Simulation summary

Ag1 Cu1 Hg1 S4 Si1 (#82) | r²SCAN | E_form: -0.47 eV per atom
Au2 K1 P1 Se4 (#23) | BEEF-vdW | E_form: -0.37 eV per atom
C2 Hf1 N2 Ti3 (#47) | r²SCAN | E_form: -1.50 eV per atom
Hg1 Li2 Se3 Si1 Te1 (#8) | HSE | E_form: -0.76 eV per atom
Na2AgTlBr6 (R3) | GGA-PBEsol | E_form: -1.00 eV per atom
Au3 Cu1 Ni6 Zn2 (#12) | HSE (remark: doubtful: the cell isn't fully relaxed) | E_form: -0.19 eV per atom
O2 S1 Zr3 (#194) | GGA-PBEsol | E_form: -2.19 eV per atom
WHf3Se8 (P-6m2) | rVV10 | E_form: -0.89 eV per atom
Mg5 Sn2 Ti1 (#21) | optB86b-vdW | E_form: -0.09 eV per atom
As2 Ga1 N2 Sb3 (#38) | LDA | E_form: 0.26 eV per atom
Ag1 As1 Sc2 Se2 (#119) | MS0 | E_form: -1.02 eV per atom
N6 Ta1 W5 (#156) | PET-OMat-S (machine-learned potential) | E_form: -0.25 eV per atom
Bi1 Cu1 Sn1 (#216) | GGA-PBEsol | E_form: 0.06 eV per atom
Ba4 S7 Se1 Si2 (#1) | PBEsol+D3(BJ) (remark: doubtful: it includes the strain energy of another functional's geometry) | E_form: -1.86 eV per atom
normal spinel CuGa2O4 | r²SCAN+D3(BJ)-ATM (remark: doubtful: the cell's symmetry or starting geometry may have kept it from a lower structure) | E_form: -1.64 eV per atom [measured: formation enthalpy -1228 kJ/mol (298 K)]
Al1 Co5 In2 (#139) | GGA-PBEsol | E_form: 0.06 eV per atom
Ge5 Si3 Sn2 (#160) | r²SCAN-L (remark: doubtful: it includes the strain energy of another functional's geometry) | E_form: 0.09 eV per atom
Pd6In3Mg2Ga (Cmmm) | SevenNet-l3i5 (machine-learned potential) (remark: doubtful: it relaxed to a cell whose proportions differ from the given one's by over 8%) | E_form: -0.62 eV per atom
Ag1 Cu2 Ga1 (#123) | GGA-PBEsol | E_form: -0.03 eV per atom
At1 Ba2 O6 Rb1 (#148) | r²SCAN | E_form: -1.79 eV per atom
V3PdCu (I4mm) | PET-OMat-S (machine-learned potential) | E_form: -0.11 eV per atom
Cs1 F4 Tl1 Zn1 (#107) | HSE | E_form: -2.40 eV per atom
Hg1 Li4 Sb2 (#166) | PET-OMAD-S+D3(BJ) (machine-learned potential) | E_form: -0.40 eV per atom
Cd5 Se8 Sn3 (#166) | r²SCAN+rVV10 (remark: doubtful: it includes the strain energy of another functional's geometry) | E_form: -0.57 eV per atom
As1 Mg1 Sc1 Y2 (#123) | LDA | E_form: -0.37 eV per atom
Ag2 Hf1 Zr1 (#99) | optB88-vdW | E_form: -0.14 eV per atom
CuSO4 (I-4) | r²SCAN | E_form: -1.20 eV per atom [measured: CuSO4 (orthorhombic, Pnma): formation enthalpy -771.4 kJ/mol]
Al1 Cr1 Mn1 (#107) | TM | E_form: -0.20 eV per atom
BaSrPb (F-43m) | r²SCAN | E_form: -0.70 eV per atom
TiTaNi2Al4 (Pmm2) | HSE | E_form: -0.32 eV per atom
BeAg2GeO4 (I-4) | rSCAN (remark: doubtful: it includes the strain energy of another functional's geometry) | E_form: -1.50 eV per atom
PbSi3Ge4 (P3m1) | rMS-RPBEl (remark: doubtful: it includes the strain energy of another functional's geometry) | E_form: 0.17 eV per atom